{"formula": "Sc2Co3CuAu3", "sg": "Cm", "xc": "MACE-MPA-0 (machine-learned potential)", "remark": "doubtful: the cell and its end members may not have kept one structure", "mixing enthalpy with respect to Fmmm Sc2Co3Cu4 and Fmmm Sc2Co3Au4 [meV per atom]": -19.17}